Simulation summary

Compound; Symmetry; System; Method; Remark; Result
Sc3BiO6; R3; +0.5% uniaxial strain along [0001]; PBEsol; -; "lattice parameter along the a axis 5.492 Å; lattice parameter c 14.43 Å; density 5.815 g/cc; mean nearest-neighbour distance 2.092 Å; minimum distance from Sc to its nearest neighbors 2.038 Å; longest center-to-vertex distance in the Sc coordination polyhedron 2.201 Å"
CaMgSn2; P4/mmm; -; PET-OMat-S (machine-learned potential); without LO-TO splitting; highest-frequency Γ mode without LO–TO splitting 206 cm^-1